{"formula": "SrRu2IrGa4", "sg": "R-3m, no. 166", "case": "neutral native strontium interstitial, 32-atom cell, chemical potentials of the pure elements", "xc": "HSE06", "remark": "doubtful: it includes the strain energy of another functional's geometry", "E_form [eV]": 3.7}
{"formula": "stibnite antimony trisulfide", "case": "platinum substitutional on antimony (3-fold site), 1/16 substitution", "xc": "HSE06", "remark": "doubtful: it includes the strain energy of another functional's geometry", "ΔE_sub [eV]": 1.0}
{"formula": "ordered Mg0.4Cd0.2Zn0.4Se", "sg": "R3m, no. 160", "xc": "HSE06", "cell parameter a [Å]": 4.160, "lattice parameter c [Å]": 51.17, "calculated density [g/cm³]": 4.461, "mean distance to the closest neighbouring atom [Å]": 2.524, "smallest interatomic separation [Å]": 2.465}
{"formula": "CsPbI3 (cesium lead iodide)", "sg": "Cmcm, no. 63", "case": "(110) surface, film 9.0 angstroms in thickness", "xc": "PBEsol", "surface energy [J/m²]": 0.2}
{"formula": "Mg2GaPN4", "sg": "Pmn21", "xc": "PBEsol", "G_Hill [GPa]": 82.48, "Young's modulus E in the Hill approximation [GPa]": 211.9, "VRH Poisson's ratio": 0.284, "speed of sound (longitudinal, polycrystalline) [km/s]": 8.412, "v_t (polycrystal) [km/s]": 4.616, "θ_D from the mean sound velocity [K]": 688.7}
{"formula": "SrMgZn", "case": "slab cut parallel to the (001) plane, ~8 Å thick, indexed on the ordered crystal's axes, outermost Sr replaced by Ba", "xc": "r2SCAN", "work function [eV]": 2.0}
{"formula": "AgSAsO", "sg": "P2_1, no. 4", "case": "neutral silver vacancy (site 2 of 2), 32-atom cell, chemical potentials of the pure elements", "xc": "revTPSS", "remark": "doubtful: it includes the strain energy of another functional's geometry", "E_form [eV]": 0.6}
{"formula": "ordered Ge0.125Si0.875", "sg": "R-3m, no. 166", "case": "biaxial ε_∥ = +0.8% in (0001) ∥ {111}_cubic", "xc": "PBEsol", "cell parameter a [Å]": 4.953, "lattice parameter c [Å]": 24.80}
{"formula": "Na2Li2PbSb2", "case": "slab cut parallel to the (10-11) plane, ~8 Å thick, indexed on the ordered crystal's axes, outermost Li replaced by Ag", "xc": "WC", "EA [eV]": 3.3}
{"formula": "BaRh3Ge2", "sg": "Imma, no. 74", "case": "neutral germanium vacancy, periodic cell with 36 atoms", "xc": "r2SCAN", "average DOS within approximately ±0.4 eV of the Fermi level [states/eV per atom]": 0.426}
{"formula": "Ba2Pt2Al3", "sg": "C2/m", "xc": "r²SCAN+SOC", "average volume per atom [Å³/atom]": 24}
{"formula": "PtNi2Al3", "sg": "Pmmm, no. 47", "case": "silicon substitutional on aluminum (next to 6 Al, 6 Ni and 2 Pt), 1/12 substitution", "xc": "PBEsol", "average DOS within approximately ±0.4 eV of the Fermi level [states/eV per atom]": 0.399}
{"formula": "Nb8RhCo2Sb4", "sg": "I-42m, no. 121", "xc": "HSE06", "average DOS within approximately ±0.4 eV of the Fermi level [states/eV per atom]": 0.550}
{"formula": "Ir7Rh2", "sg": "P-31m, no. 162", "case": "(10-10) surface, film 8.1 angstroms in thickness", "xc": "LDA", "remark": "doubtful", "average DOS within approximately ±0.2 eV of the Fermi level [states/eV per atom]": 1.258}
{"formula": "SnGeCSi5", "sg": "P222, no. 16", "xc": "PBEsol", "remark": "doubtful: the cell and its end members may not have kept one structure", "enthalpy of mixing ΔH_mix from the P-42m end members SnGe2Si5 and SnC2Si5 [meV per atom]": 81.68}
{"formula": "ScAg4", "sg": "I4/m", "case": "(110) surface, 13.8 Å film", "xc": "HSE03", "average DOS within approximately ±0.2 eV of the Fermi level [states/eV per atom]": 0.473}